Computed values

With r2SCAN+U, we obtain for Li2NiO2 (Immm) a formation energy of -1.66 eV per atom.
Calculations on double perovskite La2MnTiO6 (start: r²SCAN) with spin-polarised G₀W₀@r2SCAN (with r2SCAN+U's spin-orbit coupling added) yield a band gap by G0W0 from r2SCAN with spin-orbit coupling of 2.98 eV, a splitting of the conduction edge between the spins by G0W0 from r2SCAN with spin-orbit coupling of 0.00 eV and a margin from the conduction edge up to the lowest empty d level by G0W0 from r2SCAN with spin-orbit coupling of 0.00 eV.
With r2SCAN+rVV10, we obtain for the (101) facet of Rb2HgSe2 (Pbam) a surface energy of 0.32 J/m².
With r²SCAN, we obtain for the (11-1) surface of LaAsO3 (P21/m) a semilocal electron affinity of 2.38 eV and a semilocal ionisation energy of 5.57 eV.
With r²SCAN, we obtain for the (010) facet of orthorhombic barium metaniobate (C2221) a surface energy of 1.00 J/m².
With r²SCAN, we obtain for the (010) facet of ZrPdAl2 (Cmcm) a work function of 4.43 eV.
Calculations on the (110) facet of Pt7Ge (Fm-3m) with PBEsol yield a surface energy of 1.83 J/m².
With r²SCAN, we obtain for Sc2O3 (R-3c) a formation energy of -3.82 eV per atom. In experiments on Sc2O3 (Ia-3), the formation enthalpy is -1909.9 kJ/mol, or -3.959 eV/atom (298 K).
Calculations on GdHfRh2 (Fm-3m) with r²SCAN yield a volume of 18.7 Å³ per atom.
Calculations on Ag2Al2TeSe3 (C2) with r²SCAN (remark: no self-trapped carrier was found) yield a hole self-trapping energy of 0.00 eV.
With r2SCAN+U, we obtain for TiF3 (titanium trifluoride) (C2/c) a density of 3.15 g/cm³ and an energy above competing phases of -182 meV/atom. Measurements on TiF3 (R-3c) find a density of 3 g/cm³ (powder).
With r²SCAN, we obtain for La4PtCu3 (Pm) a density of 7.82 g/cm³, an energy above competing phases of 21 meV/atom, a cohesive energy of 4.58 eV/atom and a states at Fermi level of 0.91 per eV per atom.
Calculations on the (123) facet of Y3Rh3Ga8 (Immm) with r²SCAN yield a surface energy of 1.33 J/m².
Calculations on the (130) surface of LiHf2N3 (Cmcm) with r²SCAN yield a surface energy of 1.41 J/m².
With r²SCAN, we obtain for the (11-20) surface of Fe6AlGe (R-3m) a work function of 4.75 eV.
With r²SCAN, we obtain for VBe7Sn8Sb16 (P1) a volume of 28.7 Å³ per atom.
Calculations on Ti4Ge3Si (P21/m) with PBEsol yield a bulk modulus of 143 GPa.
Calculations on the (001) surface of La2TiPd9 (P4/mmm) with r²SCAN yield a surface energy of 1.40 J/m².
With RPBE, we obtain for the (112) facet of Pa3Pd7P4 (C2/m) an adsorption energy of H by RPBE of -0.39 eV.
Calculations on chalcopyrite BeSiAs2 with HSE06 with spin-orbit coupling where it matters, at 300 K yield a density-of-states mass of the holes in HSE06 of 0.61 mₑ.
Calculations on SmRh4Sn6 (I-42m) with r²SCAN yield a bulk modulus of 120 GPa.
Calculations on BaYCuSe3 (Cmcm) with HSE06 yield a volume of 26.0 Å³ per atom.
Calculations on the (100) facet of AuIrSe4 (P2/m) with r2SCAN+rVV10 yield a semilocal electron affinity of 5.55 eV and a semilocal ionisation energy of 5.73 eV.
Calculations on Hg5Tl7 (C2/m) with r2SCAN+rVV10 yield a shear modulus of 3 GPa and a Young's modulus of 9 GPa.